| crystal | symmetry | system | theory | remark | E_seg per Rh atom (bulk → relaxed cleavage surface, negative values weaken cohesion) [eV] | relaxed (W_sep − W_sep,pure)/W_sep,pure [%] |
|---|---|---|---|---|---|---|
| cubic iridium | Fm3̄m, no. 225 | decohesion at a (111) layer of rhodium atoms substituting for iridium, 3.91 Rh atoms/nm² (1 per 4 primitive surface cells), charge-neutral supercell, cleaved between atomic layers 2.22 Å apart | RPBE on rescaled r2SCAN geometries | the same calculation in r2SCAN missed its lab check | -0.04 | -0.5 |